Simulation summary

Task: estimate the PBEsol result for Rb2SeCl4IBr (space group #107).
Answer: mean electronic relative permittivity 4.300, long-wavelength refractive index (mean over directions) 2.074 and birefringence (extraordinary less ordinary index) 0.245

Task: estimate the r2SCAN+D3(BJ)-ATM result for Ca4PBiBrCl (space group P2/m) (remark: doubtful).
Answer: mean electronic relative permittivity 5.806 and long-wavelength refractive index (mean over directions) 2.409

Task: estimate the r2SCAN+D4 result for ordered Cd0.4Hg0.4Zn0.2S (space group #160) (remark: doubtful).
Answer: mean electronic relative permittivity 7.108 and long-wavelength refractive index (mean over directions) 2.666

Q: What does PBEsol give for the rubidium copper gold oxide Rb2CuAuO4 (space group #38) (remark: doubtful)?
A: The mean electronic relative permittivity is 3.618 and the long-wavelength refractive index (mean over directions) is 1.902.

Q: What does PBEsol give for CdZn2PbSe2Te2 (space group #8)?
A: The mean electronic relative permittivity is 12.51 and the long-wavelength refractive index (mean over directions) is 3.536.

Task: estimate the r2SCAN+D3(BJ)-ATM result for ordered Cs0.75Rb0.25Br0.75I0.25 (space group #38).
Answer: mean electronic relative permittivity 2.495 and long-wavelength refractive index (mean over directions) 1.579

Task: estimate the PBEsol result for VAg2PO6 (space group #12) (under 6 GPa pressure).
Answer: mean electronic relative permittivity 5.626 and long-wavelength refractive index (mean over directions) 2.372

Q: What does LDA give for the rubidium thallium indium chloride RbTlIn2Cl4 (space group #10)?
A: The mean electronic relative permittivity is 4.142, the long-wavelength refractive index (mean over directions) is 2.035 and the lowest optical phonon at the zone centre (negative if imaginary) is -37.22 cm⁻¹.

Task: estimate the r2SCAN+D3(BJ)-ATM result for RbCsAu4P2 (space group I-4m2) (remark: doubtful).
Answer: mean electronic relative permittivity 8.598 and long-wavelength refractive index (mean over directions) 2.932

Task: estimate the PBEsol result for the strontium aluminum tantalum oxide Sr2AlTaO6 (space group #12).
Answer: mean electronic relative permittivity 4.405 and long-wavelength refractive index (mean over directions) 2.099

Q: What does r2SCAN give for CaTlSbBr5Cl (space group P1)?
A: The mean electronic relative permittivity is 3.803 and the long-wavelength refractive index (mean over directions) is 1.950.

Task: estimate the HLE16 result for chalcopyrite ZnGeP2 (shear strain of +3.38% between the [100] and [001] directions).
Answer: mean electronic relative permittivity 9.054 and long-wavelength refractive index (mean over directions) 3.009
As measured, unstrained ZnGeP2 (I-42d) has a refractive index of 3.14 (at 2300 nm). As measured, unstrained ZnGeP2 (chalcopyrite, I-42d) has an electronic permittivity of 10.07.